{"compound": "Ti2Si2O7", "space_group": "C2/m", "method": "DFT (PBEsol)", "remark": "without LO-TO splitting", "highest optical phonon frequency at Γ [1/cm]": 1184}
{"compound": "Ba2Zn4Bi3P", "space_group": "C222", "system": "+3% biaxial (001) strain at constant perpendicular cell length", "method": "PET-MAD-S 1.6 (machine-learned potential)", "remark": "doubtful: it relaxed to a cell whose proportions differ from the given one's by over 8%; without LO-TO splitting", "highest optical phonon frequency at Γ [1/cm]": 189}
{"compound": "FrK2F3", "space_group": "P-3m1", "method": "PET-MAD-S 1.6 (machine-learned potential)", "B0 [GPa]": 30}
{"compound": "Zn2SnTe4", "space_group": "P-42m", "method": "hybrid DFT (HSE06)", "V/N [Å3/atom]": 32.4}
{"compound": "Ta4Ti2C3", "space_group": "P31m", "method": "hybrid DFT (HSE06)", "computed band gap Eg [eV]": 0.00}
{"compound": "Mn3CoNi2", "space_group": "Pmmm", "method": "DFT (PBEsol)", "remark": "not the ground state", "computed band gap Eg [eV]": 0.00}
{"compound": "YScGa2N4", "space_group": "P4mm", "system": "on the lattice of YScIn2N4", "method": "hybrid DFT (HSE06)", "average distance from each atom to its closest neighbor [Å]": 2.109, "average Ga-site bond length (6 nearest neighbors) [Å]": 2.304}
{"compound": "Ba4SbTe2I", "space_group": "I4/mmm", "method": "SevenNet-l3i5 (machine-learned potential)", "V/N [Å3/atom]": 44.9}
{"compound": "Mg2Ga2S5", "space_group": "P-3m1", "method": "DFT (LDA)", "V/N [Å3/atom]": 19.4}
{"compound": "ZrTaSi2Te2", "space_group": "Imma", "method": "rVV10", "computed band gap Eg [eV]": 0.00}
{"compound": "ordered Cd0.2Zn0.8S0.6Te0.4", "space_group": "R3m", "system": "(11-20) plane strained biaxially by -0.75%", "method": "DFT (r2SCAN)", "strain energy per atom [meV/atom]": 0.908, "mean in-plane stress σ∥ (positive = tensile) [GPa]": -0.805}
{"compound": "MgYAuGa", "space_group": "F-43m", "method": "DFT (r2SCAN)", "remark": "without LO-TO splitting", "highest optical phonon frequency at Γ [1/cm]": 211}